First-principles data

Nb5Fe (space group Cmmm) was studied in SCAN, where its density of states within about 0.2 eV of the Fermi level equals 0.706 states/eV per atom.

Mg2NiCu (space group Fm-3m) was studied in r2SCAN, where its density of states within about 0.2 eV of the Fermi level equals 0.409 states/eV per atom, its mean Fermi velocity equals 8.095 10⁵ m/s, its shear modulus (Hill average) equals 40.88 GPa, its Young's modulus (Hill average) equals 106.2 GPa, its elastic constant C11 equals 110.6 GPa and its elastic constant C12 equals 76.56 GPa.

Within PBEsol, Sc2SbTe (space group R-3m) is found to have a density of states within about 0.2 eV of the Fermi level of 0.508 states/eV per atom, a mean Fermi velocity of 5.010 10⁵ m/s, a shear modulus (Hill average) of 38.62 GPa, a Young's modulus (Hill average) of 97.82 GPa, an elastic constant C11 of 119.2 GPa and an elastic constant C12 of 37.83 GPa.

Within r²SCAN+D3(BJ)+SOC, SnReS3Se (space group P3m1) is found to have a density of states within about 0.2 eV of the Fermi level of 0.356 states/eV per atom.

Ga3Al2N4Sb (space group R3m) was studied in r²SCAN+D3(BJ) (remark: doubtful), where its density of states within about 0.2 eV of the Fermi level equals 0.134 states/eV per atom.

Within MS-B86bl, V2Al3 (space group P4/m) (on the lattice of Ti2Al3) is found to have a density of states within about 0.2 eV of the Fermi level of 0.723 states/eV per atom.

Pd2AgSn (space group Fm-3m) was studied in v2-sregTM, where its density of states within about 0.2 eV of the Fermi level equals 0.384 states/eV per atom and its mean Fermi velocity equals 9.409 10⁵ m/s.

Within rSCAN, Ti3Rh (space group Pm-3m) is found to have a density of states within about 0.2 eV of the Fermi level of 1.557 states/eV per atom and a mean Fermi velocity of 2.588 10⁵ m/s.

Sc2Cu3Ga (space group R-3m) was studied in r²SCAN+D3(BJ)-ATM, where its density of states within about 0.2 eV of the Fermi level equals 0.565 states/eV per atom.

vanadium aluminum carbide (space group R-3m) (on the lattice of Ti2AlC) was studied in r²SCAN+SOC, where its density of states within about 0.2 eV of the Fermi level equals 0.889 states/eV per atom and its mean Fermi velocity equals 2.386 10⁵ m/s.

Within LDA, LaPtIn3 (space group I4mm) (+1% biaxial strain in the (001) plane) is found to have a density of states within about 0.2 eV of the Fermi level of 0.506 states/eV per atom.

Within HSE06+D3(BJ), ZrTiTe4 (space group C2/m) (at 1 GPa) is found to have a density of states within about 0.2 eV of the Fermi level of 0.227 states/eV per atom.

RuPd5GeSi2 (space group Amm2) was studied in SOGGA11, where its density of states within about 0.2 eV of the Fermi level equals 0.482 states/eV per atom.

Within LDA, MgCuZn2 (space group I-4m2) (on the lattice of MgAgZn2) is found to have a density of states within about 0.2 eV of the Fermi level of 0.262 states/eV per atom and a mean Fermi velocity of 10.48 10⁵ m/s.

WCo5 (space group P-62m) was studied in HSE06, where its density of states within about 0.2 eV of the Fermi level equals 0.304 states/eV per atom, its spin polarisation near the Fermi level equals -9.40 % and its largest spin moment on one atom equals 2.031 μB.

Within HSE06, BaSrCuAs2 (space group Cmc21) (remark: doubtful: this method may have relaxed the cell to another structure than the given one) is found to have a density of states within about 0.2 eV of the Fermi level of 0.512 states/eV per atom.

Nb3Au (space group Pm-3n) (+3% biaxial strain in the (111) plane) was studied in PBEsol, where its density of states within about 0.2 eV of the Fermi level equals 1.357 states/eV per atom, its energy relative to the unstrained cell equals 19.77 meV/atom and its mean in-plane stress, positive in tension equals 6.058 GPa.

Within optB88-vdW, D022 VPt3 (+1.5% uniaxial strain along [110]) is found to have a density of states within about 0.2 eV of the Fermi level of 0.957 states/eV per atom, a mean Fermi velocity of 2.988 10⁵ m/s, a spin polarisation near the Fermi level of 31.44 % and a largest spin moment on one atom of 0.641 μB. Measurements on unstrained VPt3 (phase not stated) find an ordered moment of 1 μB (for V, 1.7 K, atomically ordered).

YbIn2Sb2 (space group P-3m1) (on the lattice of YbCd2Sb2) was studied in rVV10, where its density of states within about 0.2 eV of the Fermi level equals 0.457 states/eV per atom.

Within r2SCAN, Ni2CuIn (space group Pmmm) is found to have a density of states within about 0.2 eV of the Fermi level of 0.438 states/eV per atom, a mean Fermi velocity of 4.973 10⁵ m/s, a Drude plasma energy (mean over directions) of 5.214 eV, a resistivity times mean free path, ρλ (mean over directions) of 10.89 10⁻¹⁶ Ω m² and an energy relative to the I4/mmm structure of 49.81 meV/atom.

V4WRu (space group Cmmm) (-2% biaxial strain in the (001) plane) was studied in HSE06, where its density of states within about 0.2 eV of the Fermi level equals 0.380 states/eV per atom, its energy relative to the unstrained cell equals 15.21 meV/atom and its mean in-plane stress, positive in tension equals -9.074 GPa.

Within LDA, W3Hg (space group Pm-3n) is found to have a density of states within about 0.2 eV of the Fermi level of 0.400 states/eV per atom.

MgAg3 (space group Pmmm) was studied in HSE06, where its density of states within about 0.2 eV of the Fermi level equals 0.244 states/eV per atom and its mean Fermi velocity equals 12.07 10⁵ m/s.

Zr2GaSb3 (space group P-4m2) (+3.6% shear strain between [100] and [001]) was studied in BLYP, where its density of states within about 0.2 eV of the Fermi level equals 0.460 states/eV per atom, its energy relative to the unstrained cell equals 4.019 meV/atom and its shear stress equals 1.411 GPa.